First-principles data

## Zr2TiVS8 in P-3m1
rVV10 results
calculated gap between the highest occupied and lowest unoccupied levels: 0.000 eV

## ilmenite-type CuVO3 in R-3, No. 148, Bi incorporated on the vanadium sublattice, 1 in 8
HSE06 hybrid DFT results
calculated gap between the highest occupied and lowest unoccupied levels: 0.237 eV
total spin magnetic moment of the cell: 2 μB
largest single-site spin moment (m_max): 0.598 μB

## CdSnPSb in I212121, No. 24, Fe incorporated on the Sn sublattice, 1 in 8
HISS results
remark: doubtful: the cell isn't fully relaxed
calculated gap between the highest occupied and lowest unoccupied levels: 0.000 eV
total spin magnetic moment of the cell: 4 μB
largest single-site spin moment (m_max): 3.649 μB

## Ga3P2As in Cc, neutral As-on-Ga antisite (site 2 of 3), 36-atom cell
HSE06 hybrid DFT results
calculated gap between the highest occupied and lowest unoccupied levels: 0.714 eV